DFT results

Crystal & Space group & Method & Electron band mass [mₑ] \\
\hline
Cs2PoAt6 & Fm-3m & r2SCAN meta-GGA & 0.21 \\